Computed values

We ran HSE06 on the (010) surface of Li3AlGa2O6 (space group Cm) (13.8 Å film) and found that its EA is 3.62 eV.
We ran r2SCAN on the (010) surface of IrNi5 (space group Cm) (5.1 Å film) and found that its work function Φ is 4.37 eV.
We ran r2SCAN on a v_V^0 center (site 2 of 5) in V11Ir (space group C2/m) (24-atom supercell, V-rich conditions) and found that its formation energy E_f is 3.09 eV.
We ran PBEsol on CsNa2TaS4 (space group I-42m) and found that its average volume per atom is 28.7 Å^3/atom.